Compound & Symmetry & Method & Static dielectric constant & measured \\
\hline
rhombohedral YAlO3 & #167 & GGA-PBEsol & 60.5 & YAlO3 (orthorhombic, Pnma): static permittivity 16 (at 1 MHz) \\